Simulation summary

We ran r²SCAN+D4 on monoclinic In<sub>2</sub>BNP<sub>2</sub> in #8 (remark: doubtful: it includes the strain energy of another functional's geometry) and found that its formation energy from the elements is -0.2 eV atom⁻¹.
We ran HSE06 on Hf2W3Mn in R-3m and found that its formation energy from the elements is 0.2 eV atom⁻¹.
When BeAg2GeSe4 in #82 is calculated with r²SCAN+rVV10, the formation energy from the elements is -0.4 eV atom⁻¹.
When monoclinic MgZn<sub>3</sub>Hg<sub>2</sub>S<sub>5</sub>Se in #8 is calculated with r²SCAN+rVV10, the formation energy from the elements is -0.8 eV atom⁻¹.